Computed values

With PET-OMAD-S (machine-learned potential), we obtain for a neutral carbon-on-nitrogen antisite in Nb₂CN [Pmmn, #59] (32-atom supercell, referenced to the pure elements) a defect formation enthalpy ΔH_f of 1.08 eV. With SevenNet-0 (machine-learned potential), we obtain for a neutral scandium monovacancy (site 3 of 3) in YSc₃InN₅ [Cm, #8] (30-atom supercell, referenced to the pure elements) a defect formation enthalpy ΔH_f of 6.93 eV. Calculations on a neutral magnesium monovacancy (site 2 of 3) in Mg₃CdZn₂O₆ [P3m1, #156] (36-atom supercell, referenced to the pure elements) with WC (remark: doubtful: it includes the strain energy of another functional's geometry) yield a defect formation enthalpy ΔH_f of 8.73 eV. With DFT (PBEsol), we obtain for a neutral sulfur monovacancy in chalcopyrite copper aluminium disulphide (32-atom supercell, referenced to the pure elements) a defect formation enthalpy ΔH_f of 3.49 eV. Calculations on a neutral indium interstitial in InAlO₃ [R3m, #160] (35-atom supercell, referenced to the pure elements) with SevenNet-l3i5 (machine-learned potential) yield a defect formation enthalpy ΔH_f of 5.08 eV. With SevenNet-0 (machine-learned potential), we obtain for a neutral copper interstitial defect in Ba₂SrO₃ [P3̄m1, #164] (24-atom supercell, referenced to the pure elements) a defect formation enthalpy ΔH_f of 2.73 eV. Calculations on a neutral hydrogen monovacancy in delta-titanium(II) hydride (Ti-rich environment, 48 atoms per supercell) with r2SCAN+rVV10 (remark: doubtful: it includes the strain energy of another functional's geometry) yield a defect formation enthalpy ΔH_f of -0.05 eV. Calculations on a neutral hydrogen interstitial defect in tin(II) oxide [Pmn2₁, #31] (Sn-rich chemical potentials, 32 atoms per supercell, biaxial ε_∥ = +2.4% in (010)) with r2SCAN meta-GGA (remark: doubtful: it includes the strain energy of another functional's geometry) yield a defect formation enthalpy ΔH_f of 1.08 eV. With DFT (PBEsol), we obtain for a neutral tantalum monovacancy in M'-yttrium orthotantalate [P2/c, #13] (24-atom supercell, referenced to the pure elements) a defect formation enthalpy ΔH_f of 17.64 eV. With vdW-DF-C09, we obtain for a neutral strontium monovacancy in Sr₂TiTaO₆ [P4/mmm, #123] (30-atom supercell, referenced to the pure elements) (remark: doubtful: it includes the strain energy of another functional's geometry) a defect formation enthalpy ΔH_f of 3.98 eV. With DFT (PBE), we obtain for a neutral carbon monovacancy in hafnium(IV) carbide [P6₃/mmc, #194] (C-rich environment, 32 atoms per supercell) (remark: doubtful) a defect formation enthalpy ΔH_f of 1.95 eV. Calculations on a neutral germanium interstitial in ordered Si₀.₅Ge₀.₂₅Sn₀.₂₅ [Pmm2, #25] (32-atom supercell, referenced to the pure elements) with DFT (PBEsol) yield a defect formation enthalpy ΔH_f of 2.56 eV. Calculations on a neutral hydrogen interstitial defect in RbMnSb [P4/nmm, #129] (24-atom supercell, -1.5% in-plane biaxial strain, (001)-oriented in the ordered crystal's frame, pure-element reservoirs) with r2SCAN+rVV10 (remark: doubtful: it includes the strain energy of another functional's geometry) yield a defect formation enthalpy ΔH_f of 0.75 eV. Calculations on a neutral palladium-on-gallium antisite (9-fold site) in PdGa₅ [I4/mcm, #140] (Ga-rich environment, 48 atoms per supercell) with DFT-LDA (remark: doubtful: it includes the strain energy of another functional's geometry) yield a defect formation enthalpy ΔH_f of 1.02 eV. With r2SCAN+D3(BJ), we obtain for a neutral Cu-on-Sb antisite (5-fold site) in SrCu2Sb2 [P4/nmm] (30-atom cell, from the pure elements) (remark: doubtful: it includes the strain energy of another functional's geometry) a defect formation enthalpy ΔH_f of 2.27 eV. Calculations on a neutral N vacancy (site 2 of 8) in SnGe3Si2N8 [Pm] (28-atom cell, from the pure elements) with optB88-vdW (remark: doubtful: it includes the strain energy of another functional's geometry) yield a defect formation enthalpy ΔH_f of 1.77 eV.